First-principles data

According to r²SCAN, ordered Ba0.5Ca0.5Mg2Bi2(01-12) surface in P-3m1 has a specific surface energy of 0.38 J/m².

According to r²SCAN, the (102) surface of RbCu2SiS2F3 in P-4 (remark: may be polar) has a specific surface energy of 0.26 J/m².

According to r²SCAN, Si27As4(211) surface in I-43m (remark: may be polar) has a specific surface energy of 1.48 J/m².

According to r²SCAN, BaPd4Sb4(130) surface in I4/m has a specific surface energy of 0.42 J/m².

According to r²SCAN, TiGeO4(101) surface in I-4m2 has a specific surface energy of 0.90 J/m².

At the r2SCAN+rVV10 level, BaAg2Te2(011) surface in Pnma shows a specific surface energy of 0.57 J/m².

At the r²SCAN level, the (10-11) surface plane of rhenium triboride (ReB3) in P-6m2 shows a specific surface energy of 3.06 J/m².

At the r²SCAN level, ScGa3S6(30-31) surface in P-31c shows a specific surface energy of 0.32 J/m².

At the r2SCAN+D4 level, 3R-molybdenum disulphide(0001) surface in R3m shows a specific surface energy of 0.17 J/m².

According to r2SCAN+rVV10, K2TlAsTe3(211) surface in P213 has a specific surface energy of 0.34 J/m².

At the r²SCAN level, Ba2Te7O16(11-1) surface in C2 shows a specific surface energy of 0.32 J/m².

According to r²SCAN, lanthanum hafnate pyrochlore(111) surface has a specific surface energy of 1.20 J/m².

According to r²SCAN, Ni3CdZn2Al12(103) surface in I41/amd (without spin polarization) has a specific surface energy of 1.22 J/m².

At the r²SCAN level, CdBe5Se6(101) surface in Cm shows a specific surface energy of 0.44 J/m².

According to r2SCAN+rVV10, BPH4(201) surface in Pmma has a specific surface energy of 0.14 J/m².

At the r2SCAN+rVV10 level, the (110) surface of CaPbCu2SnTe4 in F222 shows a specific surface energy of 0.52 J/m².

According to r²SCAN, Zn2AsI(110) surface in Pna21 has a specific surface energy of 0.30 J/m².

According to GGA-PBEsol, the (01-15) surface of V3C2H in R-3m has a specific surface energy of 1.61 J/m².

According to r2SCAN+rVV10, AuSi2P3(101) surface in Cc has a specific surface energy of 0.80 J/m².

According to r²SCAN, CdSe2(010) surface in Pbca has a specific surface energy of 0.28 J/m².

At the r2SCAN+rVV10 level, InSn2Cl5(112) surface in I4/mcm shows a specific surface energy of 0.25 J/m².

At the r²SCAN level, the (110) surface plane of gallium monoxide (GaO) in Imm2 shows a specific surface energy of 1.06 J/m².

At the r²SCAN level, the (211) surface plane of yttrium oxyfluoride (YOF) in P-4 (remark: perhaps lowered by a distortion) shows a specific surface energy of 1.01 J/m².

At the r²SCAN level, CrRh3(0001) surface in P63/mmc shows a specific surface energy of 2.17 J/m².